DFT results

Crystal & Symmetry & System & Functional & Result \\
\hline
lanthanum bismuth telluride (La$_{3}$BiTe$_{3}$) & R3c, No. 161 & - & r2SCAN+rVV10 & shear modulus 31 GPa; Young's modulus 79 GPa \\
silver mercury indium sulfide (AgHg$_{2}$InS$_{4}$) & I-42m, No. 121 & neutral Ag vacancy, Ag-rich & DFT (r2SCAN) & formation energy 1.1 eV \\